Calculated properties

hydroxylated α-Al2O3(0001) (15.3 bridging OH/nm²), band of the O-H stretch of hydrogen-bonded OH bonded to two Al (the highest in wavenumber of 4 such; one mode per cell) at the reacting site after the step O-H* + (O)2HfCl2* → (O)3HfCl* + HCl (earlier: HfCl4 binds at O-H and loses Cl as HCl, then the grafted group loses Cl as HCl to another O-H), computational cell 1.4 nm² in area / r2SCAN+rVV10 (remark: the product may have lower forms) / mean length of the bonds involved in the stretch: 0.958 angstrom / interatomic force constant along the bond axis, from the Cartesian Hessian: 50.1 eV/Å² / H-bond contact distance between H and O: 2.19 angstrom